[transition-state theory on optB88-vdW//r²SCAN+rVV10] a-HfO2 (6.7 OH/nm²), reaction O-H* + ZrCl4 → O-ZrCl3* + HCl at a full inhibitor layer of aniline (bound by aniline + OH* → C6H6N* + H2O; 4.2 per nm²), supercell area 1.19 nm², p_gas = 10 Pa (remark: not checked against measurements; one patch of a glass that a learned potential made; with estimated vibrations): Arrhenius activation energy of the reaction from the adsorbed state at 250 °C = 1.25 eV, log10 of the rate constant from the adsorbed state in s⁻¹ at 250 °C = 1.1, log10 of the reverse rate constant in s⁻¹ at 250 °C = 1.3, log10 γ (γ = reaction probability per collision) at 250 °C = -11.0
[transition-state theory on r²SCAN+rVV10] clean TiN(100), reaction Mo(CO)6 → Mo(CO)5* + CO* at a full inhibitor layer of 2,2,6,6-tetramethyl-3,5-heptanedione (enol) (bound by Hthd → C11H19O2* + ½ H2; 1.7 per nm²), supercell area 1.78 nm², p_gas = 10 Pa (remark: not checked against measurements; an unconfirmed saddle; its electronic state is in doubt; with estimated vibrations): Arrhenius activation energy of the reaction from the adsorbed state at 250 °C = 0.45 eV, log₁₀ of the Arrhenius prefactor for the surface reaction starting from the adsorbed state, in s⁻¹, at 250 °C = 10.6, log10 of the rate constant from the adsorbed state in s⁻¹ at 250 °C = 6.2, log10(forward TOF / s⁻¹) at 250 °C, without the back reaction = -2.3
[transition-state theory on ωB97M-V//r²SCAN+rVV10] dried amorphous SiO2, with strained, exposed Si and 1.4 free OH per nm², reaction RuCp2 → Ru(C5H5)* + C5H5* (opening one of the surface's Si-O bonds; RuCp2 = bis(cyclopentadienyl)ruthenium), 1.45 nm² cell, gas at 10 Pa (remark: r2SCAN+rVV10 missed its lab check on sticking probabilities; an unconfirmed saddle; one patch of a glass that a learned potential made; the slab has a lower form; with estimated vibrations): Arrhenius activation energy of the reaction from the adsorbed state at 250 °C = 1.19 eV, log10 of the rate constant from the adsorbed state in s⁻¹ at 250 °C = 0.7, log10 of the reverse rate constant in s⁻¹ at 250 °C = 9.3, log10(forward TOF / s⁻¹) at 250 °C, without the back reaction = -4.4